| Formula | Case | Method | Remark | Reaction energy relative to isolated adsorbed species, without coadsorbate interactions [eV] |
|---|---|---|---|---|
| CH3OH* dissociation to CH2OH* and H* on the Ir(111) surface with 1.9 preadsorbed EtCp ligands per nm² | A = 1.61 nm² | RPBE//rev-vdW-DF2 | not checked against measurements | -0.40 |